Simulation summary

Crystal & Symmetry & Case & Theory & Remark & Result \\
\hline
zirconium germanide (Zr$_5$Ge$_3$) & #193 & Si dopant on a Ge site (SiGe), 1-in-12 replacement & r2SCAN meta-GGA & - & density of states N(E) averaged over approximately E$_F$ ± 0.4 eV 0.494 states/eV per atom \\
SnAl$_4$GeTe$_2$ & #82 & - & MS2 & doubtful: it includes the strain energy of another functional's geometry & ΔE$_{mix}$ vs. I$\bar{4}$2d Al$_2$GeTe and I$\bar{4}$2d Al$_2$SnTe 6.757 meV atom⁻¹ \\